Calculated properties

1. bismuth scandate (BiScO3) [R3c, #161], Cl incorporated on the O sublattice (ClO): r2SCAN with HSE06 band edges (remark: further charges may be stable) transition level (+1/-1) above Ev 3.45 eV, transition level (+1/-1) below Ec 0.84 eV
2. Mg4TeSe3 [R3m], F on Se's site, site 3a at 0 0 0.81: HSE06 hybrid DFT donor level (+1/0) above Ev 2.01 eV, donor level (+1/0) below Ec 0.44 eV, acceptor level (0/-1) above Ev 2.11 eV, acceptor level (0/-1) below Ec 0.35 eV
3. ferroelectric orthorhombic hafnium dioxide, Sr incorporated on the Hf sublattice complexed with Sr incorporated on the Hf sublattice (SrHf–SrHf): PBE0 acceptor level (0/-1) above Ev 1.30 eV, double acceptor level (-1/-2) above Ev 1.53 eV, transition level (-2/-4) above Ev 2.15 eV
4. beta-pearl ash, N incorporated on the O sublattice (NO), Wyck. 8f, x/a = 0.17, y/b = 0.4, z/c = 0.69: HSE06 hybrid DFT acceptor level (0/-1) above Ev 3.40 eV, acceptor level (0/-1) below Ec 2.40 eV
5. strontium stannate (SrSnO3) [Cmcm, #63], O interstitial (O_i): r2SCAN with HSE06 band edges (remark: further charges may be stable) donor level (+1/0) above Ev 1.26 eV, donor level (+1/0) below Ec 2.87 eV, transition level (0/-2) above Ev 3.81 eV, transition level (0/-2) below Ec 0.32 eV
6. strontium lanthanum gallate (SrLaGaO4) [I4mm, #107], Ga monovacancy (VGa): HSE06 hybrid DFT transition level (-1/-3) above Ev 1.59 eV, transition level (-1/-3) below Ec 3.19 eV
7. Cu2CdSiTe2Se2 [Fmm2, #42], Cu monovacancy (VCu): r2SCAN+rVV10 with HSE06 band edges acceptor level (0/-1) above Ev 0.04 eV, acceptor level (0/-1) below Ec 1.14 eV
8. Bi3InSe6 [R3m], Bi vacancy, site 3a at 0 0 0: r2SCAN+rVV10 with HSE06 band edges transition level (+1/-3) above Ev 0.34 eV, transition level (+1/-3) below Ec 0.63 eV
9. BaGaF5 [P2_12_12_1, #19], Mg incorporated on the Ga sublattice (MgGa): HSE06 hybrid DFT (remark: further charges may be stable) donor level (+1/0) above Ev 1.10 eV, donor level (+1/0) below Ec 7.44 eV, acceptor level (0/-1) above Ev 1.71 eV, acceptor level (0/-1) below Ec 6.83 eV
10. pyrite-type CdS2, N incorporated on the S sublattice (NS): r2SCAN with HSE06 band edges (remark: further charges may be stable) transition level (+1/-1) above Ev 0.09 eV, transition level (+1/-1) below Ec 2.11 eV
11. molybdenum dinitride (MoN2) [P6_3/mmc, #194], O incorporated on the N sublattice (ON): r2SCAN with HSE06 band edges donor level (+1/0) above Ev 0.79 eV, donor level (+1/0) below Ec 0.79 eV, acceptor level (0/-1) above Ev 1.01 eV, acceptor level (0/-1) below Ec 0.57 eV
12. InAl2Sb3 [Cc], Mg on In's site: r2SCAN+rVV10 with HSE06 band edges acceptor level (0/-1) above Ev 0.03 eV, acceptor level (0/-1) below Ec 1.59 eV
13. ZnSiAsP [I212121], Al on Zn's site: HSE06 hybrid DFT donor level (+1/0) above Ev 1.78 eV, donor level (+1/0) below Ec 0.04 eV
14. TiSnO4 [I41md], interstitial O: HSE06 hybrid DFT (remark: further charges may be stable) transition level (0/-2) above Ev 2.45 eV, transition level (0/-2) below Ec 0.98 eV
15. InGa2Te3 [C2/m, #12], Ga monovacancy (VGa), atomic position 4i: 0.24, 0, 0.29: r2SCAN+rVV10 with HSE06 band edges (remark: further charges may be stable) acceptor level (0/-1) above Ev 0.05 eV, acceptor level (0/-1) below Ec 1.56 eV, double acceptor level (-1/-2) above Ev 1.42 eV, double acceptor level (-1/-2) below Ec 0.19 eV, triple acceptor level (-2/-3) above Ev 1.45 eV, triple acceptor level (-2/-3) below Ec 0.17 eV
16. Cd(HF)(AsF6)2 [P2_1/c, #14], H interstitial (H_i): r2SCAN with HSE06 band edges transition level (+1/-1) above Ev 4.78 eV, transition level (+1/-1) below Ec 2.21 eV